First-principles data

crystal & system & theory & remark & change in the vacuum energy level from the adsorbate-free to the adsorbate-covered surface [eV] \\
\hline
dehydrated amorphous SiO$_2$ with strained, exposed Si sites and 1.4 free OH/nm² & intact adsorbed imidazole, 0.69 nm⁻² coverage & r2SCAN on r2SCAN+rVV10 geometries & one small patch, and a learned potential made the glass; the surface is metastable, as it has a lower form & -1.60 \\